Computed values

Compound & Symmetry & System & Theory & Remark & Principal ⁹¹Zr hyperfine value (smallest in size) [MHz] & Principal ⁹¹Zr hyperfine value (middle in size) [MHz] & Principal ⁹¹Zr hyperfine value (largest in size) [MHz] \\
\hline
baddeleyite (ZrO$_{2}$) & - & V$_{O}$–Cl$_{O}$, charge 0, spin 1/2, on the O site with 3 Zr at a mean 2.09 Å and the O site with 3 Zr at a mean 2.09 Å, about C1 symmetry, nucleus: Zr with 7 O at 2.06 to 2.25 Å, 3.36 Å from the atom with the most spin & HSE06 & hardly checked against measurements for such a metal; much of the isotropic part may be the PAW potential's error; the isotropic part is numerically unsure by about 3 MHz; the orbital term is left out, and may be large; the isotropic part lacks core polarization & -4.54 & -5.93 & -7.14 \\
ordered Hf$_{0.5}$Zr$_{0.5}$O$_{2}$ & Pc, monoclinic & Ti$_{Hf}$–Al$_{Zr}$, polar orthorhombic phase, Hf and Zr in alternate (001) planes, charge 0, spin 1/2, about C1 symmetry, nucleus: Zr with 7 O at 2.03 to 2.46 Å, 2.46 Å from the atom with the most spin & HSE06 & a lower, rearranged state exists; the isotropic part is numerically unsure by about 3 MHz; the isotropic part lacks core polarization & 4.96 & 5.42 & 5.67 \\